[r2SCAN+rVV10] a 5-atom Au cluster on bare CoSi2(111), ending in a Si-Co-Si trilayer, lowest flat-lying form: shortest Au-Au distance within the cluster = 2.72 Å, shortest distance to a surface Si atom = 2.47 Å, net Bader charge on the cluster = -1.79 e, net Hirshfeld spin moment on the cluster = 0.0 μB, adhesion energy against the free cluster frozen in this shape (positive if bound) = 11.74 eV